Q: What does PBE0-D3(BJ)/SMD//B3LYP-D4 with 12 explicit outer waters give for the conversion of [B(OH)3] to [B(C6H5O2)(OH)2] in water with uptake of C6H6O2 and release of H2O (ligand, in any protonation state: catecholate) (remark: not checked against measurements, and ωB97M-V/SMD's mean absolute error on binding constants is 1.8 log units)?
A: The log10 of the equilibrium constant at 25 °C is -2.0.